Simulation summary

crystal	symmetry	case	theory	result
Co$_{2}$ZrY	P4/mmm, #123	Hf$_{\mathrm{Zr}}$ defect, 1 out of 8	r²SCAN+rVV10	energy of substitution -0.11 eV
NbLi$_{2}$O$_{3}$	C2/m, #12	-	DFT (PBEsol)	computed maximum gap around the Fermi energy 2.192 eV; computed energy gap between occupied and unoccupied states 0.373 eV